Calculated properties

Within DFT-r2SCAN, SnNiZr [P6₃mc] is found to have an orbital-resolved DOS at E_F for Zr 4d (eV⁻¹ per Zr atom) of 0.26, an orbital-resolved DOS at E_F for Ni 3d (eV⁻¹ per Ni atom) of 0.17, an orbital-resolved DOS at E_F for Sn 5s (eV⁻¹ per Sn atom) of 0.001 and an orbital-resolved DOS at E_F for Sn 5p (eV⁻¹ per Sn atom) of 0.059.